gallium zinc oxide (amorphous, 1 Ga per 5 Zn), O atom (bonded to 4 Zn; 3.55 Å from the defect) at interstitial H (charge -1; as H on metal; nearest metals Zn at 1.7 Å, Zn at 2.0 Å, Zn at 2.4 Å, Zn at 2.5 Å and Zn at 2.9 Å) / HSE06 on r2SCAN geometries (remark: such values missed their lab check; a learned potential made the glass; usually not the lowest form at this charge) / quadrupole coupling C_Q of ¹⁷O: -1.89 MHz
indium zinc oxide (amorphous, 1 In per 2 Zn), In atom (bonded to 6 O; 3.81 Å from the defect) at interstitial H (charge -1; as H on metal; nearest metals Zn at 1.6 Å, In at 1.8 Å, Zn at 2.4 Å, Zn at 2.9 Å and Zn at 3.1 Å) / DFT-r2SCAN (remark: such values missed their lab check, which had only other elements; a learned potential made the glass; usually not the lowest form at this charge) / quadrupole coupling C_Q of ¹¹⁵In: 229 MHz / field-gradient asymmetry η: 0.67
reaction Zr(CH3O)(MeCp)2(CH3)* → Zr(CH3O)(MeCp)(CH3)* + (MeCp)* on Al-terminated D023-ZrAl3(110) / optB88-vdW//rev-vdW-DF2 (remark: the same calculation in rev-vdW-DF2 missed its lab check; the saddle is mainly another motion than the bond's breaking) / activation barrier from the adsorbed reactant: 0.88 eV / energy of the transition state relative to the gas-phase reactant: -0.59 eV
clean Co(0001) surface, surface Co atom (bonded to 9 Co, and to I of the adsorbate; level with the adsorbate-free surface's top heavy atom; one of 10 alike) beside reacted SiI4 (split into Si (on Co) and 4 × I (on Co)), coverage = 1.19/nm2 / r2SCAN ΔSCF on r2SCAN+rVV10 geometries (remark: its lab check passed, but had no case like this; other products may be lower; about the mean of a spin-split line) / core-level Co 2p3/2 binding-energy shift (relative to the substrate's own line): -0.11 eV / initial-state part of the Co 2p3/2 shift (relative to the substrate's own line): -0.13 eV / final-state (screening) part of the Co 2p3/2 shift (relative to the substrate's own line): 0.02 eV
hydrolysis of the Si-Si bond in SiH(SiH3)2-SiH3 (a cluster model of silicon) in aqueous solution, model with 6 extra explicit waters, reacting associatively in pure water / ωB97M-V/C-PCM//B3LYP-D4 (remark: this method missed its lab check; in ωB97M-V/SMD it lies below a neighboring minimum, so is no barrier from that side) / Gibbs energy of the first transition state relative to the separated reactants (Si-O forms and 2 H transfers, 25 °C): 117.8 kJ/mol
SnSSe (Se-Sn-S upward) on HfSe2, AbC AcB stacked heterobilayer, stacking sequence read from the bottom up, capital letters denote anions, lattice-matched by strain / rev-vdW-DF2 (remark: not checked against measurements; sensitive to the choice of valence shells) / interlayer spacing between the facing atomic planes: 3.040 Å
GaN, lithium–arsenic defect pair (LiGa–AsN), charge -1, spin 1/2, about C3v symmetry, nucleus: Li with 3 N at 1.96 Å, 1 As at 2.39 Å and 3 Ga at 2.64 Å, part of the defect, 2.39 Å from the atom with the most spin / DFT-HSE06 / principal ⁷Li hyperfine value (smallest in size): -0.19 MHz / principal ⁷Li hyperfine value (middle in size): -6.55 MHz / principal ⁷Li hyperfine value (largest in size): -6.55 MHz
rutile SnO2 (P42/mnm), N on O's site next to N on O's site, charge 0, spin 1, about C2h symmetry, nucleus: Sn with 5 O at 2.04 to 2.08 Å and 1 N at 2.11 Å, 2.11 Å from the atom with the most spin, mean of 4 alike / r2SCAN on HSE06 geometries / net spin on the atom (in its Voronoi cell): -0.007 electrons